Simulation summary

IrPdSb4 (P21/c) by HSE06 => bandgap calculated with spin–orbit coupling (SOC) 0.00 eV
Y6Si2BiTe3 (C2/m) by r2SCAN+rVV10 => bandgap calculated with spin–orbit coupling (SOC) 0.00 eV
Sn2Mg3 (R-3c, #167) by r²SCAN => bandgap calculated with spin–orbit coupling (SOC) 0.00 eV
GaHfRu2 (Fm-3m, #225) by r²SCAN => bandgap calculated with spin–orbit coupling (SOC) 0.00 eV